Q: What does DFT-HSE06 give for a neutral Ca interstitial in CaPt6B2 (space group P-31m) (27-atom cell)?
A: The density of states N(E) averaged over approximately EF ± 0.4 eV is 0.245 states/eV per atom.

Task: estimate the MS-B86bl result for IrRh2Al3 (space group P4/mmm).
Answer: density of states N(E) averaged over approximately EF ± 0.4 eV 0.295 states/eV per atom

Task: estimate the DFT-PBEsol result for B replacing Te (site 2 of 2) in scandium telluride ScTe (space group P63/mmc) (1 out of 16).
Answer: density of states N(E) averaged over approximately EF ± 0.4 eV 0.590 states/eV per atom

Q: What does DFT-PBEsol give for Zn substituting for Co (site 3 of 7) in FeCo7Ni2 (space group P3m1) (3.57% Zn)?
A: The density of states N(E) averaged over approximately EF ± 0.4 eV is 1.029 states/eV per atom, the spin polarization ratio near the Fermi energy is -47.22 %, the total spin moment per cell is 57.28 μ_B and the largest atomic spin magnetic moment is 2.284 μ_B.

Task: estimate the DFT-HSE06 result for the lanthanum platinum germanide LaPtGe3 (space group P2/m).
Answer: density of states N(E) averaged over approximately EF ± 0.4 eV 0.257 states/eV per atom

Task: estimate the DFT (LDA) result for Fe replacing Ta (site 3 of 3) in alpha-Ta5Si3 (10% Fe-doped).
Answer: density of states N(E) averaged over approximately EF ± 0.4 eV 0.491 states/eV per atom, spin polarization ratio near the Fermi energy -10.35 %, total spin moment per cell 2.264 μ_B and largest atomic spin magnetic moment 1.986 μ_B

Q: What does DFT (LDA) give for neutral antisite Al on the Mo sublattice (next to 4 Al, 2 Cu and 8 Mo) in Mo-Cu-Al compound Mo5CuAl2 (space group P-4m2) (simulation box of 32 atoms)?
A: The density of states N(E) averaged over approximately EF ± 0.4 eV is 0.606 states/eV per atom.

Task: estimate the DFT-PBEsol result for the Ni-Ga-Al compound NiGa4Al (space group I4/mcm) (remark: doubtful).
Answer: density of states N(E) averaged over approximately EF ± 0.4 eV 0.221 states/eV per atom

Q: What does r2SCAN+rVV10 give for the nickel indium telluride Ni2InTe (space group Pbcm)?
A: The density of states N(E) averaged over approximately EF ± 0.4 eV is 0.560 states/eV per atom.

Task: estimate the r2SCAN+rVV10 result for Co substituting for Cu in Pt3Cu2Al10 (space group I4/mmm) (1 in 4).
Answer: density of states N(E) averaged over approximately EF ± 0.4 eV 0.385 states/eV per atom

Q: What does DFT-HSE06 give for the barium rhodium germanide BaRh2Ge2 (space group I4/mmm)?
A: The density of states N(E) averaged over approximately EF ± 0.4 eV is 0.226 states/eV per atom.

Task: estimate the DFT-HSE06 result for Mg replacing Ti (site 2 of 4) in Ti-Cu-Al compound Ti7CuAl6 (space group P2/m) (1 out of 14).
Answer: density of states N(E) averaged over approximately EF ± 0.4 eV 0.594 states/eV per atom

Q: What does DFT-r2SCAN give for BaBi2As (space group C2/m)?
A: The density of states N(E) averaged over approximately EF ± 0.4 eV is 0.242 states/eV per atom and the BaAs3–BaBi3 mixing energy (C2/m endmembers as reference) is 66.98 meV atom⁻¹.

Q: What does DFT (LDA) give for a neutral vacant Ru site in Ru-Ag-Zn compound RuAg2Zn5 (space group Fmmm) (simulation box of 32 atoms)?
A: The density of states N(E) averaged over approximately EF ± 0.4 eV is 0.345 states/eV per atom.

Task: estimate the r2SCAN+rVV10+SOC result for ScRh4Ga3 (space group Pmmm).
Answer: density of states N(E) averaged over approximately EF ± 0.4 eV 0.288 states/eV per atom

Q: What does DFT-HSE06 give for Be on a lattice site in α-Sn (space group Fd-3m) (1 out of 32)?
A: The density of states N(E) averaged over approximately EF ± 0.4 eV is 0.230 states/eV per atom.

Q: What does DFT-HSE06 give for Si replacing C (next to 3 Nb and 3 V) in tantalum niobium vanadium carbide TaNb4VC3 (space group P3m1) (1 out of 12)?
A: The density of states N(E) averaged over approximately EF ± 0.4 eV is 0.331 states/eV per atom.

Task: estimate the r2SCAN+SOC result for Na replacing Pd in delafossite CoPdO2 (1 out of 7).
Answer: density of states N(E) averaged over approximately EF ± 0.4 eV 0.227 states/eV per atom

Task: estimate the DFT-PBEsol result for a neutral vacant Zn site (next to 2 Au, 8 Ni and 2 Zn) in Ni-Au-Zn compound Ni6AuZn5 (space group P2/m) (simulation box of 24 atoms).
Answer: density of states N(E) averaged over approximately EF ± 0.4 eV 0.636 states/eV per atom

Task: estimate the rMS-RPBEl result for Hf replacing Y (14-fold site) in Y-Ru-Pt compound Y4RuPt3 (space group P4/mmm) (1 out of 16).
Answer: density of states N(E) averaged over approximately EF ± 0.4 eV 0.445 states/eV per atom

Q: What does DFT-r2SCAN give for a neutral native N interstitial in Nb4Ta4CN3 (space group P3m1) (simulation box of 48 atoms)?
A: The density of states N(E) averaged over approximately EF ± 0.4 eV is 0.415 states/eV per atom.

Q: What does DFT-r2SCAN give for a neutral vacant Sn site in Sr-Sn-Bi compound Sr4Sn2Bi5 (space group P-1) (simulation box of 33 atoms)?
A: The density of states N(E) averaged over approximately EF ± 0.4 eV is 0.437 states/eV per atom.

Q: What does DFT-PBEsol give for the Ni-Zn-Ga compound Ni9ZnGa2 (space group P4/mmm)?
A: The density of states N(E) averaged over approximately EF ± 0.4 eV is 1.097 states/eV per atom, the spin polarization ratio near the Fermi energy is -28.72 % and the largest atomic spin magnetic moment is 0.378 μ_B.

Q: What does DFT-PBEsol give for the Ti-Mo-Rh compound Ti3Mo2Rh (space group P4/mmm)?
A: The density of states N(E) averaged over approximately EF ± 0.4 eV is 0.984 states/eV per atom.